Q: What does PBE+D3(BJ) give for a bismuth atom occupying a silicon lattice site (site 1 of 2) in tetragonal GeSi$_5$N$_8$ (I$\bar{4}$) (1 in 10) (remark: doubtful: it includes the strain energy of another functional's geometry)?
A: The substitution energy E$_{sub}$ is 6.4 eV.

Task: estimate the GGA-PBEsol result for a gallium atom occupying a silicon lattice site (next to 1 Mo, 3 Nb, 9 Si and 1 Ti) in orthorhombic TiNb$_2$MoSi$_8$ (C222) (1 in 16).
Answer: substitution energy E$_{sub}$ 0.3 eV